DFT results

At the r2SCAN on r2SCAN+rVV10 geometries level, 2H-WSe2 (P63/mmc) with Br on 6.25% of the Se sites (2.0×10²¹ cm⁻³) (bulk layered crystal, periodic array of neutral dopants, at the undoped r2SCAN+rVV10 lattice, no spin-orbit coupling) (remark: not checked against measurements; the band is ill-defined at some k-points) shows an unfolded spectral weight at the Fermi level of 70 %, a Br contribution to the band at the Fermi level of 4.1 % and a wavefunction weight of the undoped band on the replaced atom at k_F of 2.3 %.